Calculated properties

At the DFT-r2SCAN level, Pt3Cu2 (R-3m) (at 8 GPa) shows an atomic volume of 13.5 Å³/atom. At the r2SCANh level, monoclinic MgAs2P2 (P21/c) shows a calculated electronic band gap of 0.88 eV. According to DFT-HSE06, monoclinic ZnMgSSe (Cc) has a calculated electronic band gap of 3.40 eV. According to mBEEF, SrBa3S4 (P4/mmm) has a harmonic average of the effective mass of holes over crystal directions of 0.699 m0.